First-principles data

crystal; space group; system; theory; result
ordered Ba0.5Sr1.5Zn; P4mm, No. 99; uniaxially strained by +2% along [001]; r2SCAN; "lattice constant a 3.984 Å; lattice constant c 14.89 Å; density 3.730 g/cm³; mean distance to the nearest neighbour 3.390 Å; shortest distance from Sr to its first shell of neighbours 3.356 Å; longest distance from Sr to its first shell of neighbours 4.500 Å"
ordered GeS0.5Te0.5; R3m, No. 160; -; r²SCAN+rVV10; "lattice constant a 3.977 Å; lattice constant c 20.77 Å; density 5.340 g/cm³; mean distance to the nearest neighbour 2.667 Å; shortest distance from Te to its first shell of neighbours 2.770 Å; longest distance from Te to its first shell of neighbours 2.770 Å"
GaAlB2N4; Pm, No. 6; -; r2SCAN; "lattice constant a 4.622 Å; lattice constant b 2.828 Å; lattice constant c 5.038 Å; density 4.397 g/cm³; mean distance to the nearest neighbour 1.666 Å; β of the conventional cell 90.14 °"
InGaS2; R3m; -1% uniaxial strain along [0001]; r²SCAN+D3(BJ); "lattice constant a 3.723 Å; lattice constant c 47.34 Å; density 4.360 g/cm³; mean distance to the nearest neighbour 2.428 Å; shortest distance from Ga to its first shell of neighbours 2.369 Å; longest distance from Ga to its first shell of neighbours 2.436 Å"
CrAu8; I4/mmm; -; r2SCAN; "lattice constant a 8.709 Å; lattice constant c 4.115 Å; density 17.32 g/cm³; mean distance to the nearest neighbour 2.865 Å"
ScAlTa2O8; Imm2, No. 44; -; r2SCAN; "lattice constant a 6.588 Å; lattice constant b 6.616 Å; lattice constant c 6.101 Å; density 7.017 g/cm³; mean distance to the nearest neighbour 1.950 Å"
WPtCd; P4/nmm; -; r2SCAN; "lattice constant a 2.800 Å; lattice constant c 12.92 Å; density 16.11 g/cm³; mean distance to the nearest neighbour 2.752 Å; shortest distance from Cd to its first shell of neighbours 2.800 Å; longest distance from Cd to its first shell of neighbours 3.270 Å"
ordered In0.25Ga0.75N; P-4m2, No. 115; -; r2SCAN; "lattice constant a 3.263 Å; lattice constant c 9.318 Å; density 6.362 g/cm³; mean distance to the nearest neighbour 1.984 Å; shortest distance from N to its first shell of neighbours 1.960 Å; longest distance from N to its first shell of neighbours 2.135 Å"